Computed values

| compound | case | theory | remark | result |
|---|---|---|---|---|
| the aqueous conversion of [Ce(O2)(H2O)6]²⁺ (distorted dodecahedral, singlet, ligand bound by 2 O) to [Ce(O2)(H2O)5]²⁺ (pentagonal bipyramidal, singlet, ligand bound by 2 O) | balanced by liquid water; ligand, in any protonation state: peroxide | PBE0-D3(BJ)/SMD//B3LYP-D4 with no outer waters | not checked against measurements; a structure keeps a stray imaginary mode | ΔG°(25 °C) 9.2 kJ mol⁻¹ |
| otherwise hydrogen-terminated Si(110) surface | band of the antisymmetric stretch of H bonded to Ge and Si (one mode per cell) at the reacting site after the step GeH3* → GeH* + H2(g) (at two bonded surface atoms (Si-GeH3 and Si-H)), A_cell = 1.3 nm² | PBEsol | the product may have lower forms | harmonic frequency ω 1442 cm⁻¹ |